{"formula": "rhombohedral TiSn3S8", "sg": "R-3m", "xc": "GGA-PBE", "E_form [eV per atom]": -0.54}